Computed values

crystal, system, theory, remark, result
amorphous SiBCN with 8% H (modelled as Si28B24N54C8H10), "reaction Si-C + H2O → Si-OH + H-C of one molecule with one Si-C bond, at one 1.97 Å bond picked for a low product, with the attacked Si bonded to 3 N and 1 C, and the leaving C to 4 Si at angles of 94°, 115° and 116° to the bond", PBE0-D3(BJ) on r2SCAN+rVV10 geometries, the glass is a bond-switching model; this glass's gap and easiest reactions may be those of defects; the molecule splits at another bond first, calculated product-state energy gap of the cell at the Gamma point 3.86 eV
amorphous InGaZnO4 with a low mass density of 5.53 g cm⁻³, "O atom (bonded to 1 In, 1 Ga and 1 Zn; 2.75 Å from the defect) at interstitial H (charge +1; as a hydroxyl; nearest metals In at 2.6 Å, Ga at 2.6 Å, In at 3.0 Å, Ga at 3.0 Å and Zn at 3.5 Å)", HSE06 on r2SCAN geometries, such values missed their lab check; a learned potential made the glass; includes a lasting rearrangement of the glass, C_Q(¹⁷O) 5.19 MHz